Computed values

* PaCuKS4 (space group P21/m): DFT-r2SCAN ε′(633 nm) 7.9, absorptive part ε2 of the complex permittivity for 633 nm light 9.8
* Pd3IrLa2Ge4 (space group P4mm): DFT-r2SCAN ε′(633 nm) -4.4, absorptive part ε2 of the complex permittivity for 633 nm light 9.7